DFT results

HSE12 gives a cesium-on-barium substitution (site 2 of 2) in Ba6NO3F2 in #12 (1 out of 18) an average DOS within approximately ±0.4 eV of the Fermi level of 0.146 states/eV per atom.
M06-SX gives a mercury-on-indium substitution in InNb3 in #223 (1 out of 8) an average DOS within approximately ±0.4 eV of the Fermi level of 0.887 states/eV per atom.
r2SCAN-L gives NiCoB in #43 an average DOS within approximately ±0.4 eV of the Fermi level of 0.854 states/eV per atom.
r2SCAN predicts that neutral hydrogen in an interstitial position in Nb3HfCa4N8 in #166 (32-atom simulation cell) has an average DOS within approximately ±0.4 eV of the Fermi level of 0.262 states/eV per atom.